Simulation summary

Formula  Symmetry  System  Functional  Remark  Result
trigonal InAlN2  No. 156  aluminum-site mercury (HgAl) (site 1 of 3), 1 in 9  revPBE  doubtful: a missing or small moment may come from starting with too little spin, or none  total magnetic moment per cell 0.000 μB; largest on-site spin moment 0.000 μB
tetragonal ScHf3Al12  No. 99  -  DFT (PBE)  -  lattice parameter along the a axis 4.010 Å; lattice constant c 17.18 Å
cubic AlGa3P4  No. 215  -  GFN1-xTB (tight binding)  -  V/N 22.2 Å^3/atom
monoclinic Li2ZrO3 (010)  -  13.6 Å film  DFT (PBEsol)  -  EA 2.54 eV
rhombohedral MgGeSSe  No. 160  neutral selenium vacancy (VSe), 28-atom cell, from the pure elements  PET-OMat-S (machine-learned potential)  -  E_f 2.41 eV
Sn3SSe5  Cm  sheet, 4 layers  HSE06 hybrid DFT  doubtful  EA 5.00 eV
fluorite-type PtSn2 (111)  -  11.2 Å film  WC  -  electronic density of states near the Fermi level (within about 0.2 eV) 0.427 states/eV per atom
rhombohedral Si2CGe  No. 160  carbon-site boron (BC), 1 in 7  rev-vdW-DF2  doubtful  electronic density of states near the Fermi level (within about 0.4 eV) 0.144 states/eV per atom
cubic Mg3Pt2Al  No. 227  platinum-site gold (AuPt), 1 in 8  revTPSS  -  electronic density of states near the Fermi level (within about 0.4 eV) 0.363 states/eV per atom
orthorhombic Ta2TiGe2Si4  No. 21  -  DFT (PBE)  -  lattice parameter along the a axis 4.825 Å; lattice parameter b 8.412 Å; lattice constant c 6.686 Å; theoretical density 8.168 g cm⁻³; mean NN distance 2.599 Å; min. internuclear distance 2.567 Å
BiSb3SeTe5  Cm  sheet, 3 layers  DFT-LDA  doubtful  EA 4.60 eV
FeAsS  P21/c  (100) surface, 10.4 Å film  DFT (PBEsol)  doubtful  ionization energy 4.76 eV
cubic Ti2MoAl  No. 225  neutral aluminum vacancy (VAl), 32-atom cell  DFT (PBE)  -  electronic density of states near the Fermi level (within about 0.4 eV) 0.797 states/eV per atom
orthorhombic HfZr2CN2  No. 44  -  PET-OMAD-S (machine-learned potential)  -  heat of formation -1.69 eV/atom
monoclinic GaAlO3  No. 12  -  DFT-LDA  -  lattice parameter along the a axis 11.91 Å; lattice parameter b 2.937 Å; lattice constant c 5.680 Å; theoretical density 4.987 g cm⁻³; mean NN distance 1.832 Å; β (conventional cell) 104.2 deg
hexagonal Sr2Ag2AsPb (11-20)  No. 187  7.1 Å film  PBE+D3(BJ)  -  theoretical band gap 0.00 eV